First-principles data

Ba2AuN (space group Cmcm) was studied in r²SCAN+rVV10, where its density equals 7.53 g/cc, its ΔE vs. competing phases equals 31 meV per atom, its atomisation energy per atom equals 3.96 eV per atom and its D(EF) equals 0.12 per eV per atom.

Cs₃Al₂F₉ (space group R3m, rhombohedral) was studied in r²SCAN, where its density equals 4.06 g/cc, its ΔE vs. competing phases equals 0 meV per atom and its atomisation energy per atom equals 4.80 eV per atom.